Calculated properties

Formula, Symmetry, Case, Method, Remark, E_form [eV]
GeSi9, R3m, "neutral Si vacancy (site 1 of 9), 30-atom cell, Ge-rich", DFT (PBEsol), -, 3.49
Ta₆InPb, "Pm-3, no. 200", "neutral Pb vacancy, 32-atom host supercell, chemical potentials taken from the elemental phases", AM05, doubtful: it includes the strain energy of another functional's geometry, 3.47
Ge₃Si₂C, "P3m1, no. 156", "neutral O in an interstitial position, 24-atom host supercell, chemical potentials taken from the elemental phases", DFT-LDA, doubtful: it includes the strain energy of another functional's geometry, -4.13
InGaAsBi, R3m, "neutral Bi vacancy, 28-atom cell, from the pure elements", DFT-LDA, doubtful: it includes the strain energy of another functional's geometry, 2.71
SiGe, "Pmma, no. 51", "neutral Li in an interstitial position, Ge-rich case, periodic cell with 32 atoms", DFT (PBE), -, 0.29
LaYAl₆, "P-6m2, no. 187", "neutral Al self-interstitial, 48-atom host supercell, chemical potentials taken from the elemental phases", RPBE, doubtful: it includes the strain energy of another functional's geometry, 2.48
MgI₂O₆, "P3, no. 143", "neutral Li in an interstitial position, 27-atom host supercell, chemical potentials taken from the elemental phases", MACE-MPA-0+D3(BJ) (machine-learned potential), -, -3.35
CrOBr, "Pmmn, no. 59", "neutral O vacancy, 24-atom host supercell, chemical potentials taken from the elemental phases", DFT-LDA, doubtful: it includes the strain energy of another functional's geometry, 5.34
HfNbN₂, "P3m1, no. 156", "neutral N vacancy, 36-atom host supercell, chemical potentials taken from the elemental phases", SevenNet-0 (machine-learned potential), -, 2.67
In₂GaAlP₄, "R3m, no. 160", "neutral Ga antisite on the In site (site 2 of 2), 32-atom host supercell, chemical potentials taken from the elemental phases", DFT (PBEsol), -, -0.43
WNb₂, "P-3m1, no. 164", "neutral W vacancy, in-plane biaxial strain of +1%, (0001) orientation (pseudocubic {111}), 27-atom simulation cell, W-rich growth conditions", DFT (PBE), -, 3.79
BiSbS₃, "P-1, no. 2", "neutral Sb vacancy, 30-atom host supercell, chemical potentials taken from the elemental phases", PBEsol+D3(BJ), doubtful: it includes the strain energy of another functional's geometry, 2.95